{"compound": "tetragonal V2Pd5Pt", "space_group": "I4/mmm", "method": "HSE03", "remark": "not the ground state; without LO-TO splitting", "highest-frequency Γ mode without LO–TO splitting [cm^-1]": 244}
{"compound": "monoclinic KGaBr3", "space_group": "C2/m", "system": "constrained to the RbGaBr3 lattice", "method": "DFT-PBEsol", "remark": "without LO-TO splitting", "highest-frequency Γ mode without LO–TO splitting [cm^-1]": 303}
{"compound": "In2Al", "space_group": "P4/mmm", "method": "DFT-PBEsol", "remark": "without LO-TO splitting", "highest-frequency Γ mode without LO–TO splitting [cm^-1]": 211}
{"compound": "trigonal ordered Mg0.5Cd0.25Zn0.25S", "space_group": "P3m1", "method": "DFT-PBEsol", "remark": "without LO-TO splitting", "highest-frequency Γ mode without LO–TO splitting [cm^-1]": 391}
{"compound": "cubic CrIn4", "space_group": "Im-3m", "method": "DFT (LDA)", "remark": "without LO-TO splitting", "highest-frequency Γ mode without LO–TO splitting [cm^-1]": 279}
{"compound": "orthorhombic NbPt2", "space_group": "Immm", "system": "[010] axis strained uniaxially by +2%", "method": "HISS", "remark": "without LO-TO splitting", "highest-frequency Γ mode without LO–TO splitting [cm^-1]": 201}
{"compound": "BeMg3S2Te2", "space_group": "R3m", "method": "DFT-r2SCAN", "remark": "without LO-TO splitting", "highest-frequency Γ mode without LO–TO splitting [cm^-1]": 568}
{"compound": "orthorhombic BaCaZnSb2", "space_group": "Cmc21", "method": "DFT-PBEsol", "remark": "without LO-TO splitting", "highest-frequency Γ mode without LO–TO splitting [cm^-1]": 227}